Calculated properties

Crystal	Space group	System	Functional	Remark	Result
a-SiO₂ with an OH site density of 4.1 sites/nm²	-	reaction [C2H3O2]* + Ru(tmm)(CO)3 → [C2H3O2]Ru(tmm)(CO)2* + CO (Ru(tmm)(CO)3 = tricarbonyl(trimethylenemethane)ruthenium) at a full inhibitor layer of acetic acid (bound by AcOH + OH* → C2H3O2* + H2O; 3.4 per nm²), less one molecule per cell,, slab cell with a surface area of 1.45 nm²	optB88-vdW//r2SCAN+rVV10	not checked against measurements; an unconfirmed saddle; one patch of a glass that a learned potential made; the slab has a lower form	transition-state energy (relative to the separated reactants) 1.05 eV; activation barrier (from the adsorbed state) 1.84 eV
cubic zirconium nitride (ZrN)	Fm3̄m, cubic	Sn atom occupying a Zr lattice site (Sn_Zr)	RPBE on r2SCAN geometries	not checked against measurements	solution energy (against bulk Sn and bulk Zr) 6.03 eV
bare (0001)-oriented ruthenium surface	-	F atom (bonded to C; F-C 1.38 Å; one of 2 alike) of intact adsorbed hexafluorobutadiene, surface coverage 0.99 nm⁻²	r2SCAN+rVV10	-	height above the adsorbate-free surface's top heavy atom 3.0 Å
Bi_1 on Ag(111)	-	-	DFT (PBEsol)	the same calculation in r2SCAN+rVV10 missed its lab check on barriers	hopping diffusion barrier in the easiest direction 0.062 eV
alpha-ThSi2-type SrSi₂	-	at the r2SCAN equilibrium geometry	HSE06 hybrid DFT	-	mean Fermi velocity 7.29 ×10⁵ m/s
baddeleyite-type HfO₂	-	Zr–H defect pair (Zr_Hf–Hᵢ), defect charge of +1	r2SCAN meta-GGA	-	Bader charge of O (one atom 4.2 Å from the defect's centre) -1.34 e; Bader charge of O (one atom 4.5 Å from the defect's centre) -1.35 e; Bader charge of O (one atom 4.9 Å from the defect's centre) -1.34 e
Si(100)-(2×1) with the dangling bond of every dimer atom saturated by one F	-	C atom (in CO; bonded to O, and to 2 Si of the surface) of reacted CO (inserted into a surface Si-Si bond), surface coverage 0.85 nm⁻²	r2SCAN ΔSCF on r2SCAN+rVV10 geometries	not checked against measurements; other products may be lower; less sure, as electrons probably drifted into a level that the hole pulls down	core-level C 1s binding-energy shift (relative to C bonded to O in gaseous CO) -4.69 eV; final-state (screening) part of the C 1s shift (relative to C bonded to O in gaseous CO) -5.52 eV
homogeneous gas reaction of Co(CO)₂(NO) with N₂O yielding CoO(CO)₂(NO) and N₂ by transfer of an oxygen atom	-	-	transition-state theory with Eckart tunneling on PW6B95-D3(BJ)//ωB97X-D3(BJ)	the same calculation in ωB97M-V missed its lab check on rates; spin-contaminated; a lower saddle may exist; one step's saddle wasn't found in DFT; needs a change of spin, so may be far slower	log10 of the rate constant in cm³ molecule⁻¹ s⁻¹ (100 °C, triplet path, high-pressure limit) -29.2; log10 of the rate constant in cm³ molecule⁻¹ s⁻¹ (200 °C, triplet path, high-pressure limit) -25.6; log10 of the rate constant in cm³ molecule⁻¹ s⁻¹ (300 °C, triplet path, high-pressure limit) -23.3; log10 of the rate constant in cm³ molecule⁻¹ s⁻¹ (400 °C, triplet path, high-pressure limit) -21.6
initially bare Al(111), after adsorbing 1.2 N per nm²	-	0.83 nm² cell	r2SCAN+rVV10	a rebuilt layer, which a real surface needn't reach	mean Bader charge after the modification (surface Al bonded to 1 N of the added atoms) 0.63 e; mean length of the intact back bonds to Al before the modification (surface Al bonded to 1 N of the added atoms) 2.835 Å; mean length of the intact back bonds to Al after the modification (surface Al bonded to 1 N of the added atoms) 2.844 Å
Σ13 [001] STGB on the (320) plane in BCC Fe	-	-	r2SCAN meta-GGA	r2SCAN probably overstates its magnetism; may depend on the cell's size	shortest Fe-Fe distance 2.37 Å
amorphous 3:1:1 indium-gallium-zinc oxide	-	O atom (bonded to 4 In; 2.85 Å from the defect) at an O vacancy holding one H (charge +1; as H on metal; the missing O was bonded to 3 In; nearest metals In at 2.0 Å, In at 2.1 Å, In at 2.2 Å, In at 3.2 Å and Ga at 3.6 Å)	HSE06 on r2SCAN geometries	such values missed their lab check; a learned potential made the glass	quadrupole coupling C_Q of ¹⁷O 2.33 MHz
amorphous C₉₆H₅₄ (a-C:H, [H] = 36 at.%)	-	reaction C=C + H2O → C(OH)-CH of one molecule with one C=C bond, at one 1.34 Å bond picked for a low transition state, with the attacked C bonded to 3 C, and the double bond's other C to 1 H and 2 C at angles of 116° and 128° to the bond, before the molecule comes	r2SCAN+rVV10	the glass is a bond-switching model	Bader charge of the attacked C -0.13 e; Bader charge of the double bond's other C 0.02 e
PCl₃ adsorption complex on clean Mo(110)	-	coverage 0.89 per nm², reacted: split into P (on Mo) and 3 × Cl (on Mo), 3 P-Cl bonds opened	rev-vdW-DF2	-	shortest bond from adsorbate P to surface Mo 2.38 Å
an adlayer of CHC on Al-terminated γ-TiAl(110)	-	1.37 nm² cell	RPBE//rev-vdW-DF2	not checked against measurements	mean formation energy per adsorbate (0.7 per nm², against CH4(g) and H2(g)) 2.82 eV; mean formation energy per adsorbate (2.9 per nm², against CH4(g) and H2(g)) 2.83 eV; mean formation energy per adsorbate (4.4 per nm², against CH4(g) and H2(g)) 3.03 eV; mean formation energy per adsorbate (5.8 per nm², against CH4(g) and H2(g)) 3.20 eV; mean formation energy per adsorbate (7.3 per nm², against CH4(g) and H2(g)) 3.40 eV
[Sn(H₂O)₅]²⁺ + C₂H₈N₂ = [Sn(C₂H₈N₂)(H₂O)₂]²⁺ + 3 H₂O (aqueous)	-	ligand, in any protonation state: ethylenediamine	r2SCAN-D4/SMD//B3LYP-D4 with 12 explicit outer waters	the same calculation in ωB97M-V/SMD missed its lab check; the method's mean absolute error on like measurements is 1.9 log units; a structure keeps a stray imaginary mode	log10 of the binding constant at 25 °C 5.0
the reaction MoBr2* + H* → MoBr* + HBr* on Mo/N-terminated β-Mo2N(001)	-	-	r2SCAN+rVV10//rev-vdW-DF2	the same calculation in rev-vdW-DF2 missed its lab check; the program warned about an electronic state; only an estimate, as no saddle converged	activation barrier from the separately adsorbed reactants 2.59 eV
SiH₂Cl⁺ + Br + 2e⁻ channel in electron ionization of gaseous SiH₂ClBr	-	-	r2SCAN-D4//ωB97X-D3(BJ)	not checked against measurements	thermochemical threshold energy at 0 K 11.94 eV
gas-phase reaction e + TaCl₄(NC₄H₈) → TaCl₃(NC₄H₈) + Cl⁺ + 2e	-	ligand: pyrrolidino	PBE0-D3(BJ)//ωB97X-D3(BJ)	not checked against measurements	thermochemical threshold energy at 0 K 16.87 eV
gaseous RhCl2Br	-	name: bromodichlororhodium	ωB97M-V//ωB97X-D3(BJ)	a ground state's spin is unsure	electronic energy of the triplet relative to the singlet 0.02 eV; electronic energy of the quintet relative to the singlet 0.40 eV
orthorhombic zirconium oxide (ZrO₂)	Pca2₁, orthorhombic	Li in an interstitial position (Liᵢ)	r2SCAN with HSE06 band edges	the carriers may be the host's own; a lower state may be missing; a further charge may be stable	highest stable charge 1 e; lowest stable charge 0.00 e
rutile SnO₂	P4₂/mnm, tetragonal	C atom occupying a Sn lattice site (C_Sn), charge-neutral defect, C relaxed from the lattice site to an interstitial-like position next to a vacancy	DFT (PBEsol)	-	on-site force constant of C (softest direction) 19.7 eV/Å²; on-site force constant of C (intermediate direction) 59.1 eV/Å²; on-site force constant of C (stiffest direction) 65.8 eV/Å²
the gas-phase dissociative electron attachment e⁻ + Al(vinyl)Cl2 → AlCl2⁻ + C2H3	-	-	CCSD(T)//ωB97X-D3(BJ)	not checked against measurements	thermochemical threshold energy at 0 K 1.60 eV
antipolar Pbca polymorph of HfO₂ co-substituted with lanthanum (6.25% of metal sites) and scandium (6.25% of metal sites) and compensated by oxygen vacancies (3.12% of oxygen sites)	-	σ = 0, single SQS configuration, Hf₂₈La₂Sc₂O₆₂	HSE06 on r2SCAN+rVV10 geometries	not checked against measurements	energy relative to the polar Pca21 phase -8.2 meV per formula unit
reaction AlCpI* → Al(Cp)* + I* on Al-terminated θ-CuAl2(001)	-	-	harmonic transition-state theory on r2SCAN+rVV10//rev-vdW-DF2	the same calculation in rev-vdW-DF2 missed its lab check on barriers; the saddle has no imaginary mode on a rigid slab	log10 of the forward rate constant in s⁻¹ (200 °C) 9.4; log10 of the forward rate constant in s⁻¹ (300 °C) 9.6; log10 of the forward rate constant in s⁻¹ (400 °C) 9.8; log10 of the backward rate constant in s⁻¹ (300 °C, per site at unit coverages) 9.1